First-principles data

- FrRbAt2O6 (Pm): r²SCAN+SOC spin splitting ΔEVB 250 meV, k-linear spin-splitting coefficient of the valence band 1.4 eV Å, spin splitting ΔCB 540 meV, linear spin-splitting coefficient of the conduction band 2.7 eV Å
- H2Se3Th2 (Immm, No. 71): r²SCAN+SOC spin splitting ΔEVB 0.00 meV, k-linear spin-splitting coefficient of the valence band 0.00 eV Å, spin splitting ΔCB 0.00 meV, linear spin-splitting coefficient of the conduction band 0.00 eV Å
- NiO2 (P6_3/mmc, No. 194): r²SCAN+SOC spin splitting ΔEVB 0.00 meV, k-linear spin-splitting coefficient of the valence band 0.00 eV Å, spin splitting ΔCB 0.00 meV, linear spin-splitting coefficient of the conduction band 0.00 eV Å
- BiNa4O8Y3 (R-3m, No. 166): r²SCAN+SOC spin splitting ΔEVB 0.00 meV, k-linear spin-splitting coefficient of the valence band 0.00 eV Å, spin splitting ΔCB 0.00 meV, linear spin-splitting coefficient of the conduction band 0.00 eV Å
- LiInSnO4 (Imma): r²SCAN+SOC spin splitting ΔEVB 0.00 meV, k-linear spin-splitting coefficient of the valence band 0.00 eV Å, spin splitting ΔCB 0.00 meV, linear spin-splitting coefficient of the conduction band 0.00 eV Å
- C24H14O (P2_1, No. 4): r²SCAN+SOC spin splitting ΔEVB 0.00 meV, spin splitting ΔCB 0.00 meV
- HgRb2STe (P2_1/m, No. 11): r²SCAN+SOC spin splitting ΔEVB 0.00 meV, k-linear spin-splitting coefficient of the valence band 0.00 eV Å, spin splitting ΔCB 0.00 meV, linear spin-splitting coefficient of the conduction band 0.00 eV Å
- Fr2H5Na3 (C2/m, No. 12): r²SCAN+SOC spin splitting ΔEVB 0.00 meV, k-linear spin-splitting coefficient of the valence band 0.00 eV Å, spin splitting ΔCB 0.00 meV, linear spin-splitting coefficient of the conduction band 0.00 eV Å
- C22H26N4O4 (P-1, No. 2): r²SCAN+SOC spin splitting ΔEVB 0.00 meV, k-linear spin-splitting coefficient of the valence band 0.00 eV Å, spin splitting ΔCB 0.00 meV, linear spin-splitting coefficient of the conduction band 0.00 eV Å
- Cl2S2Sn3 (C2/m, No. 12): r²SCAN+SOC spin splitting ΔEVB 0.00 meV, k-linear spin-splitting coefficient of the valence band 0.00 eV Å, spin splitting ΔCB 0.00 meV, linear spin-splitting coefficient of the conduction band 0.00 eV Å
- BPS4 (P222): r²SCAN+SOC spin splitting ΔEVB 0.00 meV, spin splitting ΔCB 0.00 meV
- F6MgSe (P2_1/c, No. 14): r²SCAN+SOC spin splitting ΔEVB 0.00 meV, k-linear spin-splitting coefficient of the valence band 0.00 eV Å, spin splitting ΔCB 0.00 meV, linear spin-splitting coefficient of the conduction band 0.00 eV Å
- C8H4Cu3IN8 (C2/m, No. 12): r²SCAN+SOC spin splitting ΔEVB 0.00 meV, k-linear spin-splitting coefficient of the valence band 0.00 eV Å, spin splitting ΔCB 0.00 meV, linear spin-splitting coefficient of the conduction band 0.00 eV Å
- orthorhombic AgCNS: r²SCAN+SOC spin splitting ΔEVB 0.00 meV, k-linear spin-splitting coefficient of the valence band 0.00 eV Å, spin splitting ΔCB 0.00 meV, linear spin-splitting coefficient of the conduction band 0.00 eV Å
- Ag3AsS3 (R3c, No. 161): r²SCAN+SOC spin splitting ΔEVB 0.00 meV, spin splitting ΔCB 2 meV, linear spin-splitting coefficient of the conduction band 0.13 eV Å
- LuO7Si2Y (C2, No. 5): r²SCAN+SOC spin splitting ΔEVB 9 meV, k-linear spin-splitting coefficient of the valence band 0.08 eV Å, spin splitting ΔCB 0.00 meV
- N2STh2 (P-3m1, No. 164): r²SCAN+SOC spin splitting ΔEVB 0.00 meV, k-linear spin-splitting coefficient of the valence band 0.00 eV Å, spin splitting ΔCB 0.00 meV, linear spin-splitting coefficient of the conduction band 0.00 eV Å
- ordered RbBr0.4Cl0.6 (C2/m, No. 12): r²SCAN+SOC spin splitting ΔEVB 0.00 meV, k-linear spin-splitting coefficient of the valence band 0.00 eV Å, spin splitting ΔCB 0.00 meV, linear spin-splitting coefficient of the conduction band 0.00 eV Å
- C22H28I4N4O2PtS2 (P-1, No. 2): r²SCAN+SOC spin splitting ΔEVB 0.00 meV, k-linear spin-splitting coefficient of the valence band 0.00 eV Å, spin splitting ΔCB 0.00 meV, linear spin-splitting coefficient of the conduction band 0.00 eV Å
- MgSO4 (Pnma): r²SCAN+SOC spin splitting ΔEVB 0.00 meV, k-linear spin-splitting coefficient of the valence band 0.00 eV Å, spin splitting ΔCB 0.00 meV, linear spin-splitting coefficient of the conduction band 0.00 eV Å
- C24H46Cl2P2Pd (P-1, No. 2): r²SCAN+SOC spin splitting ΔEVB 0.00 meV, k-linear spin-splitting coefficient of the valence band 0.00 eV Å, spin splitting ΔCB 0.00 meV, linear spin-splitting coefficient of the conduction band 0.00 eV Å
- C34H22N4O8 (P-1, No. 2): r²SCAN+SOC spin splitting ΔEVB 0.00 meV, k-linear spin-splitting coefficient of the valence band 0.00 eV Å, spin splitting ΔCB 0.00 meV, linear spin-splitting coefficient of the conduction band 0.00 eV Å
- O4SbSc (C2/c, No. 15): r²SCAN+SOC spin splitting ΔEVB 0.00 meV, k-linear spin-splitting coefficient of the valence band 0.00 eV Å, spin splitting ΔCB 0.00 meV, linear spin-splitting coefficient of the conduction band 0.00 eV Å
- Br8Ga2Mg3 (C2/m, No. 12): r²SCAN+SOC spin splitting ΔEVB 0.00 meV, k-linear spin-splitting coefficient of the valence band 0.00 eV Å, spin splitting ΔCB 0.00 meV, linear spin-splitting coefficient of the conduction band 0.00 eV Å